Simulation summary

Q: What does PBEsol give for Co3PdPt2 (Amm2) (no spin)?
A: The DOS within ~0.4 eV of E_F is 2.366 states/eV per atom.

Task: estimate the PBEsol result for Co8BC3 (C2/m) (spins alternating (010) planes).
Answer: DOS within ~0.4 eV of E_F 1.093 states/eV per atom, spin polarization P close to the Fermi level -7.31 %, max. atomic spin moment m_s 0.092 Bohr magnetons and total energy with respect to the ferromagnetically initialised solution 0.00 meV per Co atom